Calculated properties

orthorhombic WTe2, +1% uniaxial strain along [010] by PBE+D3(BJ) => N(E) within ~0.4 eV of E_F 0.305 states/eV per atom, strain energy per atom 1.070 meV/atom, stress along the uniaxial loading direction (positive for tension) 1.413 GPa
Zr3NbSe8 (space group Pmm2, #25) by DFT (LDA) => N(E) within ~0.4 eV of E_F 0.284 states/eV per atom
MnP-type NiSi (space group Pnma, #62) by DFT-PBE => N(E) within ~0.4 eV of E_F 0.286 states/eV per atom
CoAl (space group P63/mmc, #194), spins alternating (11-20) planes by DFT-PBEsol => N(E) within ~0.4 eV of E_F 0.992 states/eV per atom, maximum site-projected spin moment 0.000 μB, energy relative to the ferromagnetically initialized state 7.00 meV per Co atom
La4Mn3NiSi4 (space group Pmm2, #25) by DFT-PBEsol => N(E) within ~0.4 eV of E_F 0.927 states/eV per atom, spin polarization near the Fermi level -31.78 %, maximum site-projected spin moment 1.656 μB
PbPdO2 (space group Imma, #74) by DFT (LDA) => N(E) within ~0.4 eV of E_F 0.092 states/eV per atom
InWO3 (space group Pm-3m, #221), started as Pm-3m by DFT-PBEsol (remark: doubtful) => N(E) within ~0.4 eV of E_F 0.253 states/eV per atom
Sb8Se3Te (space group P3m1, #156), on the lattice of Bi8Se3Te by DFT (r2SCAN) (remark: doubtful) => N(E) within ~0.4 eV of E_F 0.448 states/eV per atom
Zr5CrN6 (space group Pmmm, #47), on the lattice of Zr5TiN6 by DFT-PBEsol => N(E) within ~0.4 eV of E_F 0.337 states/eV per atom, spin polarization near the Fermi level 6.22 %, maximum site-projected spin moment 2.288 μB
NbW3S8 (space group P-6m2, #187), +2% uniaxial strain along [0001], other dimensions held by PBE+D3(BJ) => N(E) within ~0.4 eV of E_F 0.190 states/eV per atom, strain energy per atom 1.154 meV/atom, stress along the uniaxial loading direction (positive for tension) 1.161 GPa
D88 Ti5Si3 by DFT-PBE => N(E) within ~0.4 eV of E_F 0.686 states/eV per atom
FeNbAs2Cl2 (space group P-6m2, #187), no spin by DFT-PBE => N(E) within ~0.4 eV of E_F 0.555 states/eV per atom